## Cd1 Mg2 Ti1 in P4/mmm, #123
r2SCAN meta-GGA results
remark: doubtful: differences from other cells or methods may come from unequal k-meshes, smearings or other settings
bulk modulus B: 66 GPa

## Ga3 Zr2 in Cmcm, #63
DFT (PBEsol) results
bulk modulus B: 120 GPa

## Bi1 Sc1 Te1 in P4/nmm, #129
PET-OMAD-S (machine-learned potential) results
bulk modulus B: 63 GPa

## Al1 Ga1 N4 Sc2 in I-4, #82
MACE-MPA-0 (machine-learned potential) results
bulk modulus B: 138 GPa

## Ag1 Al2 Te4 in P-42m, #111
r2SCAN meta-GGA results
bulk modulus B: 32 GPa

## As1 K1 Li1 Tl1 in R3m, #160, cell parameters taken from KLiTlSb
PET-OMAD-S (machine-learned potential) results
bulk modulus B: 11 GPa

## C30H12S4 in P-1, #2
r2SCAN+D3(BJ) results
bulk modulus B: 8 GPa

## cubic CsCdCl3
DFT (PBEsol) results
bulk modulus B: 36 GPa

## Ir2 Mg3 Sc3 in P-62m, #189
DFT (PBEsol) results
bulk modulus B: 92 GPa

## O8 Si1 Sn2 Zn2 in C2/m, #12
MACE-MPA-0 (machine-learned potential) results
bulk modulus B: 69 GPa

## In6MoO12 in R-3
PET-OMat-S (machine-learned potential) results
bulk modulus B: 146 GPa

## CaCl2 in Pnma
r2SCAN meta-GGA results
bulk modulus B: 14 GPa

## H16 O4 P2 Si6 in P-1, #2
rVV10 results
bulk modulus B: 13 GPa

## Al3 As4 Ga4 N3 in Imm2, #44
SevenNet-0 (machine-learned potential) results
bulk modulus B: 76 GPa

## Ag3AsS4 in I-42m
PET-OMAD-S (machine-learned potential) results
bulk modulus B: 62 GPa

## Co2 Fe2 In1 in R-3m, #166
DFT-LDA results
bulk modulus B: 201 GPa

## Ca1 Fe1 Ge1 O6 Sr1 in P4/nmm, #129
PET-OMat-S (machine-learned potential) results
bulk modulus B: 133 GPa

## Al6 Co5 in Immm, #71
r2SCAN meta-GGA results
bulk modulus B: 175 GPa

## Ta5Co in P4/mmm
MACE-MPA-0 (machine-learned potential) results
bulk modulus B: 205 GPa

## Cd1 Cr1 Ga2 Rh4 in P4/mmm, #123
DFT (PBEsol) results
bulk modulus B: 204 GPa

## Ag1 Pd1 Tl1 Zn1 in F-43m, #216
PET-OMat-S (machine-learned potential) results
bulk modulus B: 83 GPa

## Co2TaN3 in C2/m
DFT (PBEsol) results
bulk modulus B: 317 GPa

## TaCu2 in I4/mmm
MACE-MPA-0 (machine-learned potential) results
bulk modulus B: 151 GPa

## Ga2CS in I-42d, on the lattice of Al2CS
r2SCAN meta-GGA results
remark: doubtful
bulk modulus B: 138 GPa